Calculated properties

According to transition-state theory on PBEsol with r²SCAN+rVV10's prefactor, a single Pd adatom on bare anatase TiO2(101) (remark: the same calculation in r2SCAN+rVV10 missed its lab check on barriers) has a site-to-site jump frequency per path along the easiest direction at 25 °C of 770 s⁻¹, a site-to-site jump frequency per path along the easiest direction at 100 °C of 79000 s⁻¹, a site-to-site jump frequency per path along the easiest direction at 250 °C of 1.6e+07 s⁻¹ and a site-to-site jump frequency per path along the easiest direction at 400 °C of 2.9e+08 s⁻¹.

At the transition-state theory on RPBE with r²SCAN+rVV10's prefactor level, a single Co adatom on Cu(100) with Bi in a quarter of its top layer (remark: not checked against measurements; the adatom is metastable, as it's lower once it enters or rearranges the surface; the added element's arrangement is assumed) shows a site-to-site jump frequency per path along the easiest direction at 25 °C of 980000 s⁻¹, a site-to-site jump frequency per path along the easiest direction at 100 °C of 2e+07 s⁻¹, a site-to-site jump frequency per path along the easiest direction at 250 °C of 6.2e+08 s⁻¹ and a site-to-site jump frequency per path along the easiest direction at 400 °C of 4.2e+09 s⁻¹.

According to transition-state theory on PBEsol with r²SCAN+rVV10's prefactor, a single Co adatom on Mo(110) with Ru in a quarter of its top layer (remark: not checked against measurements; functionals disagree on its spin; the added element's arrangement is assumed) has a site-to-site jump frequency per path along the easiest direction at 25 °C of 200 s⁻¹, a site-to-site jump frequency per path along the easiest direction at 100 °C of 22000 s⁻¹, a site-to-site jump frequency per path along the easiest direction at 250 °C of 5e+06 s⁻¹ and a site-to-site jump frequency per path along the easiest direction at 400 °C of 1e+08 s⁻¹.

At the transition-state theory on PBEsol level, a single Bi adatom on the Pd(111) surface (remark: the same calculation in r2SCAN+rVV10 missed its lab check on barriers; only a scale, as the barrier is under 3 kT) shows a site-to-site jump frequency per path along the easiest direction at 250 °C of 1.1e+11 s⁻¹ and a site-to-site jump frequency per path along the easiest direction at 400 °C of 1.9e+11 s⁻¹.

According to transition-state theory on RPBE with PBEsol's prefactor, a single Mn adatom on 3% biaxially tensile-strained Rh(111) (remark: not checked against measurements; only a scale, as the barrier is under 3 kT) has a site-to-site jump frequency per path along the easiest direction at 250 °C of 1.3e+11 s⁻¹ and a site-to-site jump frequency per path along the easiest direction at 400 °C of 2.4e+11 s⁻¹.

At the transition-state theory on rev-vdW-DF2 with r²SCAN+rVV10's prefactor level, a single Hf adatom on bare TiN(100) (remark: the same calculation in r2SCAN+rVV10 missed its lab check on barriers; the program warned about an electronic state; only a scale, as the barrier is under 3 kT) shows a site-to-site jump frequency per path along the easiest direction at 400 °C of 6.4e+10 s⁻¹.

At the transition-state theory on r²SCAN+rVV10 with PBEsol's prefactor level, a single Ga adatom on the Hf(0001) surface (remark: this method missed its lab check on barriers; the slab's magnetism may be an artefact) shows a site-to-site jump frequency per path along the easiest direction at 25 °C of 7.2e+07 s⁻¹, a site-to-site jump frequency per path along the easiest direction at 100 °C of 6.3e+08 s⁻¹, a site-to-site jump frequency per path along the easiest direction at 250 °C of 7.6e+09 s⁻¹ and a site-to-site jump frequency per path along the easiest direction at 400 °C of 3e+10 s⁻¹.

According to transition-state theory on PBEsol with r²SCAN+rVV10's prefactor, a single Ni adatom on the Ag(110) surface (remark: the same calculation in r2SCAN+rVV10 missed its lab check on barriers; the adatom is metastable, as it's lower once it enters or rearranges the surface) has a site-to-site jump frequency per path along the easiest direction at 25 °C of 1.8e+06 s⁻¹, a site-to-site jump frequency per path along the easiest direction at 100 °C of 3e+07 s⁻¹, a site-to-site jump frequency per path along the easiest direction at 250 °C of 7.8e+08 s⁻¹ and a site-to-site jump frequency per path along the easiest direction at 400 °C of 4.7e+09 s⁻¹.

At the transition-state theory on r²SCAN+rVV10 level, an isolated Mn atom adsorbed on the basal plane of single-layer 1T-SnS2 (remark: this method missed its lab check on barriers; may depend on the cell and k-mesh; the prefactor is assumed, and may be tenfold off) shows a site-to-site jump frequency per path along the easiest direction at 25 °C of 9.2e-07 s⁻¹, a site-to-site jump frequency per path along the easiest direction at 100 °C of 0.0070 s⁻¹, a site-to-site jump frequency per path along the easiest direction at 250 °C of 200 s⁻¹ and a site-to-site jump frequency per path along the easiest direction at 400 °C of 64000 s⁻¹.

According to transition-state theory on RPBE, isolated Mo_ad on Pt(111) with a 1/4 ML S adlayer (remark: not checked against measurements; the adatom is metastable, as it's lower once it enters or rearranges the surface; it has partly or wholly broken a bond of the surface; the added element's arrangement is assumed; the prefactor is assumed, and may be tenfold off) has a site-to-site jump frequency per path along the easiest direction at 25 °C of 71000 s⁻¹, a site-to-site jump frequency per path along the easiest direction at 100 °C of 3.5e+06 s⁻¹, a site-to-site jump frequency per path along the easiest direction at 250 °C of 3.2e+08 s⁻¹ and a site-to-site jump frequency per path along the easiest direction at 400 °C of 4.2e+09 s⁻¹.

According to transition-state theory on rev-vdW-DF2 with r²SCAN+rVV10's prefactor, an isolated H atom adsorbed on the basal plane of single-layer 1T-HfSe2 (remark: the same calculation in r2SCAN+rVV10 missed its lab check on barriers) has a site-to-site jump frequency per path along the easiest direction at 25 °C of 5.7e+10 s⁻¹, a site-to-site jump frequency per path along the easiest direction at 100 °C of 1.6e+11 s⁻¹, a site-to-site jump frequency per path along the easiest direction at 250 °C of 5.1e+11 s⁻¹ and a site-to-site jump frequency per path along the easiest direction at 400 °C of 1e+12 s⁻¹.

At the transition-state theory on PBEsol with r²SCAN+rVV10's prefactor level, a single Co atom adsorbed on a pseudomorphic Ru bilayer on Ir(111) (remark: not checked against measurements; the added element's arrangement is assumed) shows a site-to-site jump frequency per path along the easiest direction at 25 °C of 2.3e+06 s⁻¹, a site-to-site jump frequency per path along the easiest direction at 100 °C of 3.9e+07 s⁻¹, a site-to-site jump frequency per path along the easiest direction at 250 °C of 1e+09 s⁻¹ and a site-to-site jump frequency per path along the easiest direction at 400 °C of 6.1e+09 s⁻¹.

At the transition-state theory on rev-vdW-DF2 level, a lone Ir ad-atom directly on ZrN(100), with no layer in between (remark: the same calculation in r2SCAN+rVV10 missed its lab check on barriers; the program warned about an electronic state; the prefactor is assumed, and may be tenfold off) shows a site-to-site jump frequency per path along the easiest direction at 25 °C of 3.5 s⁻¹, a site-to-site jump frequency per path along the easiest direction at 100 °C of 1300 s⁻¹, a site-to-site jump frequency per path along the easiest direction at 250 °C of 1.1e+06 s⁻¹ and a site-to-site jump frequency per path along the easiest direction at 400 °C of 5.2e+07 s⁻¹.

At the transition-state theory on PBEsol with r²SCAN+rVV10's prefactor level, one Al adatom on Al(111) with substitutional Ga at x = 0.25 in the first atomic layer (remark: not checked against measurements; the added element's arrangement is assumed; only a scale, as the barrier is under 3 kT) shows a site-to-site jump frequency per path along the easiest direction at 25 °C of 3.5e+11 s⁻¹, a site-to-site jump frequency per path along the easiest direction at 100 °C of 5.4e+11 s⁻¹, a site-to-site jump frequency per path along the easiest direction at 250 °C of 8.8e+11 s⁻¹ and a site-to-site jump frequency per path along the easiest direction at 400 °C of 1.2e+12 s⁻¹.

According to transition-state theory on RPBE with r²SCAN+rVV10's prefactor, a single Mg adatom on Nb(110) (remark: the same calculation in r2SCAN+rVV10 missed its lab check on barriers) has a site-to-site jump frequency per path along the easiest direction at 25 °C of 6.9e+10 s⁻¹.

At the transition-state theory on r²SCAN+rVV10 level, an adsorbed Cr monomer on clean ZrO2(-111) (monoclinic phase) (remark: this method missed its lab check on barriers; assumes that the spin changes freely along the path) shows a site-to-site jump frequency per path along the easiest direction at 25 °C of 140 s⁻¹, a site-to-site jump frequency per path along the easiest direction at 100 °C of 28000 s⁻¹, a site-to-site jump frequency per path along the easiest direction at 250 °C of 1.2e+07 s⁻¹ and a site-to-site jump frequency per path along the easiest direction at 400 °C of 3.5e+08 s⁻¹.

According to transition-state theory on PBEsol with r²SCAN+rVV10's prefactor, a single Sn adatom on a WSe2 monolayer (remark: the same calculation in r2SCAN+rVV10 missed its lab check on barriers) has a site-to-site jump frequency per path along the easiest direction at 25 °C of 8.5e+07 s⁻¹, a site-to-site jump frequency per path along the easiest direction at 100 °C of 4.6e+08 s⁻¹, a site-to-site jump frequency per path along the easiest direction at 250 °C of 3.1e+09 s⁻¹ and a site-to-site jump frequency per path along the easiest direction at 400 °C of 9.1e+09 s⁻¹.

At the transition-state theory on HSE06//r²SCAN+rVV10 with r²SCAN+rVV10's prefactor level, one Pd adatom on 4H-polytype SiC(0001) with every top Si capped by one H (remark: the same calculation in r2SCAN+rVV10 missed its lab check on barriers) shows a site-to-site jump frequency per path along the easiest direction at 25 °C of 2.2e+09 s⁻¹, a site-to-site jump frequency per path along the easiest direction at 100 °C of 8.8e+09 s⁻¹, a site-to-site jump frequency per path along the easiest direction at 250 °C of 4.4e+10 s⁻¹ and a site-to-site jump frequency per path along the easiest direction at 400 °C of 1.1e+11 s⁻¹.

According to transition-state theory on r²SCAN+rVV10, an isolated Ni atom adsorbed on the basal plane of single-layer 1T-ZrS2 (remark: this method missed its lab check on barriers) has a site-to-site jump frequency per path along the easiest direction at 25 °C of 4.7e-06 s⁻¹, a site-to-site jump frequency per path along the easiest direction at 100 °C of 0.019 s⁻¹, a site-to-site jump frequency per path along the easiest direction at 250 °C of 250 s⁻¹ and a site-to-site jump frequency per path along the easiest direction at 400 °C of 48000 s⁻¹.

At the transition-state theory on r²SCAN+rVV10 level, a single Ge adatom on the Ta(100) surface (remark: this method missed its lab check on barriers) shows a site-to-site jump frequency per path along the easiest direction at 25 °C of 5.2e-25 s⁻¹, a site-to-site jump frequency per path along the easiest direction at 100 °C of 1.4e-17 s⁻¹, a site-to-site jump frequency per path along the easiest direction at 250 °C of 4.1e-09 s⁻¹ and a site-to-site jump frequency per path along the easiest direction at 400 °C of 0.00020 s⁻¹.

At the transition-state theory on rev-vdW-DF2 level, an isolated P atom adsorbed on the basal plane of single-layer 1T-HfS2 (remark: the same calculation in r2SCAN+rVV10 missed its lab check on barriers; the prefactor is assumed, and may be tenfold off) shows a site-to-site jump frequency per path along the easiest direction at 25 °C of 5.9e+07 s⁻¹, a site-to-site jump frequency per path along the easiest direction at 100 °C of 7.6e+08 s⁻¹, a site-to-site jump frequency per path along the easiest direction at 250 °C of 1.5e+10 s⁻¹ and a site-to-site jump frequency per path along the easiest direction at 400 °C of 8.4e+10 s⁻¹.

At the transition-state theory on PBEsol level, a single W atom adsorbed on a pseudomorphic Pd bilayer on Ru(0001) (remark: not checked against measurements; the added element's arrangement is assumed; the prefactor is assumed, and may be tenfold off) shows a site-to-site jump frequency per path along the easiest direction at 25 °C of 1.3e+11 s⁻¹ and a site-to-site jump frequency per path along the easiest direction at 100 °C of 3.5e+11 s⁻¹.

According to transition-state theory on r²SCAN+rVV10, a single Pb adatom on the W(100) surface (remark: this method missed its lab check on barriers; the program warned about an electronic state; the slab's magnetism may be an artefact) has a site-to-site jump frequency per path along the easiest direction at 25 °C of 0.0069 s⁻¹, a site-to-site jump frequency per path along the easiest direction at 100 °C of 6.1 s⁻¹, a site-to-site jump frequency per path along the easiest direction at 250 °C of 14000 s⁻¹ and a site-to-site jump frequency per path along the easiest direction at 400 °C of 1e+06 s⁻¹.

According to transition-state theory on RPBE, a single Pt adatom on 1.5% biaxially tensile-strained Ni(111) (remark: not checked against measurements; the adatom is metastable, as it's lower once it enters or rearranges the surface; only a scale, as the barrier is under 3 kT) has a site-to-site jump frequency per path along the easiest direction at 100 °C of 1.1e+11 s⁻¹, a site-to-site jump frequency per path along the easiest direction at 250 °C of 2.3e+11 s⁻¹ and a site-to-site jump frequency per path along the easiest direction at 400 °C of 3.5e+11 s⁻¹.